Calculated properties

RPBE//r²SCAN+rVV10 predicts that the etch step (*O)2SiF2 + HF(g) + H2O(g) → (*O)SiF3 + *OH + H2O(g) (HF breaking the Si-O back bond, with H2O as the proton's relay) on hydroxylated low-quartz SiO2(0001) with 9.7 geminal Si-OH per nm² (A = 1.44 nm² per surface cell) (remark: not checked against measurements; a better way to the gas may need less) has an energy to desorb the gaseous product of 0.13 eV.